Formula, Symmetry, Theory, Result
Zr8C7Te2, P-3m1, r2SCAN, calculated band gap 0.00 eV
Sc2Zr2GeSi2Se, Cmcm, r2SCAN, shear modulus 73 GPa; Young's modulus 180 GPa
SrZr4SbN2, Cmcm, r2SCAN, volume 20.1 Å³/atom
cesium aluminum sulfide (CsAlS2), C2/c, "the study of doping limits (r2SCAN, against HSE06's band edges)", p-type doping limit above the valence-band top -0.31 eV; n-type doping limit below the conduction-band bottom 0.46 eV
ZnGa14GeN16, P-4m2, r2SCANh, volume 11.3 Å³/atom
scandium indium sulfide (ScInS3), Pnma, r2SCAN, shear modulus 14 GPa; Young's modulus 36 GPa
gold indium oxide (AuIn3O6), P-1, r2SCAN, volume 12.4 Å³/atom
ordered Ba0.2Sr0.8Te, I4/mmm, r2SCAN+rVV10, bulk modulus 36 GPa